Computed values

When Heusler AlV₃ is calculated with PET-OMAD-S (machine-learned potential), the volume per atom is 13 Å³/atom.
We ran PBEsol on a neutral Y-on-Sb antisite defect (site 2 of 3) in Y₆AsSb₅ in C2/m, monoclinic (cell size N_atoms = 36) and found that its density of states within about 0.4 eV of the Fermi energy is 0.339 states/eV per atom.
We ran rev-vdW-DF2 on Co₂FeCr in C2/m, monoclinic and found that its density of states within about 0.4 eV of the Fermi energy is 1.303 states/eV per atom.
We ran SevenNet-l3i5 (machine-learned potential) on Zn₆AuAgIr in Cm, monoclinic and found that its formation energy from the elements is -0.2 eV/atom.
When a (100) film of InGaN2 (about 8 Å thick ({11-20} on the underlying hexagonal axes), with Sc for the outermost In) is calculated with HISS, the electron affinity is 2.5 eV.
We ran r²SCAN+D3(BJ)-ATM on a neutral vacant Ga site in AlGa₂YN₄ in Pmm2, orthorhombic (cell size N_atoms = 32) and found that its total spin moment per cell is 3 μB and its maximum site-projected spin moment is 0.650 μB.
When the (101) surface of Nb5VW4 in P4/mmm (9.4 Å film) is calculated with HSE12, the work function φ is 3.8 eV.
We ran r2SCAN on an As dopant on an O site (next to 4 Ba and 2 Sr) in ordered Ba₀.₈Sr₀.₂O in I4/m, tetragonal (substituted fraction x = 1/20) and found that its unit-cell edge length a is 8.748 angstrom, its cell parameter along the c axis is 5.539 angstrom, its ⟨d⟩ from the doped site to its 6 NNs is 3.027 angstrom and its change in cell volume per atom is 3.555 %.
We ran TM on a Zn dopant on a Rh site in RhTi₂ in I4/mmm, tetragonal (substituted fraction x = 1/9) and found that its density of states within about 0.4 eV of the Fermi energy is 0.642 states/eV per atom.
We ran r2SCAN on a neutral La-on-Ir antisite defect (site 3 of 3) in Ir₄TiLa₂P₃ in P-4m2, tetragonal (30 atoms per supercell, pure elements as reference) and found that its defect formation energy is 5.4 eV.
We ran r²SCAN+SOC on a (11-20) slab of GaMo₄GeC₂ in P-6m2, hexagonal (4.6 Å thick layer) and found that its computed band-gap energy is 0.0 eV.
When a (010) slab of Zn₂RhIr₂Y₃Mg in Amm2, orthorhombic (18.5 Å thick layer) is calculated with r2SCAN, the density of states within about 0.2 eV of the Fermi energy is 0.423 states/eV per atom.
When a 2D sheet of CdI₂ in R-3m, rhombohedral (2-layer) is calculated with HSE06+D3, the ionisation energy is 7.0 eV.
When SnTi₃ in I4/mmm, tetragonal is calculated with HSE06, the computed band-gap energy is 0.0 eV.
When a B dopant on a Si site (site 2 of 3) in ZnSi₃O₇ in Cc, monoclinic (substituted fraction x = 1/12) is calculated with PBEsol (remark: doubtful: the moment doesn't fit the electron count, so bands are partly filled on this k-mesh), the total spin moment per cell is 0.869 μB and the maximum site-projected spin moment is 0.089 μB.
When InAlZn₂La₂ in Cm, monoclinic is calculated with PBEsol, the bulk elastic modulus is 59 GPa.